Calculated properties

Calculations on IrPtSi$_{2}$ in Pmn2$_{1}$, no. 31 (+1% axial strain in the [100] direction) with DFT-PBE yield a density of electronic states g(E) within roughly 0.2 eV on either side of the Fermi level of 0.134 states/eV per atom, a ΔE vs. the undeformed cell of 0.977 meV/atom and a tension-positive uniaxial stress of 2.105 GPa.